Ca in 250 nm of Ga18In18N36, doped to 1e18 cm⁻³ by HSE06 with charge correction, band edges from PBE+U corrected to HSE06 → level position in the gap, E$_t$ − E$_{VBM}$ 0.5292 eV
BaHfSi3O9 (No. 188), neutral point defect Vac_Si by DFT (r2SCAN) → vacancy-induced change in total magnetic moment 0.00 μ_B
ZnInGaS4 (I-4), (100) surface by band alignment in G0W0 (on r2SCAN's bands) → IP (G0W0, most stable surface) 8.35 eV, electron affinity from one-shot GW 4.85 eV
HoPdGe (No. 44), (021) slab by DFT (r2SCAN) → surface energy 1.44 J/m^2
LuHfF$_7$ (No. 105), element: F, temperature: 800, vacancies: 0 by PET-MAD, by classical dynamics (remark: an upper limit) → log10 of the F tracer diffusivity (or its upper bound) at 800 K in the defect-free crystal from universal MLIP molecular dynamics -5.93 cm²/s, log ionic conductivity log₁₀ σ_F at 800 K, or its upper bound, from universal-potential MD simulations of the ideal crystal -1.15 S/cm
Ca$_2$AgGa (No. 38) by DFT (r2SCAN) → magnetization M 0.00 μB/atom
LaAuSi (No. 109), (112) slab by RPBE → ΔE$_{ads}$ of undissociated N$_2$ at the RPBE level -0.16 eV
RhB (No. 63), (131) slab by DFT (r2SCAN) → surface energy 2.10 J/m^2
RaSrO$_2$ (No. 227) by DFT (r2SCAN) → cell volume per atom 20.2 Å^3/atom
W Σ5(210) grain boundary co-doped with B and C by PBE → grain boundary energy -2.33 J/m^2, grain-boundary embrittlement energy E$_{emb}$ -0.409 eV per solute, excess volume per GB area ΔV/A 0.717 Å
InBF$_4$ (No. 62) by r2SCAN+rVV10 → magnetization M 0.00 μB/atom
ThCoH4 (P21/m) by r2SCAN+rVV10 → formation energy from the elements -0.45 eV per atom